{"compound": "tetragonal RbBaCl3", "space_group": "P4/mbm", "method": "HSE06 hybrid DFT", "electron effective mass [m_e]": 0.47}
{"compound": "TiNiSi-type MnCoGe", "system": "[100]–[001] shear strain: +2.25%", "method": "r2SCAN meta-GGA", "computed band gap [eV]": 0.0}
{"compound": "tetragonal Ba4Rh2AgAuN2", "space_group": "P4/mmm", "system": "ordering with P4/mmm symmetry, 0% of pairs unlike", "method": "optB88-vdW", "remark": "doubtful: it includes the strain energy of another functional's geometry", "energy relative to the I4/mmm order [meV/atom]": -0.649}
{"compound": "tetragonal NpAu2Ge2", "space_group": "I4/mmm", "system": "ε_[100] = +0.75%, uniaxial", "method": "DFT (PBEsol)", "remark": "not the ground state", "magnetic moment [μB/atom]": 0.8}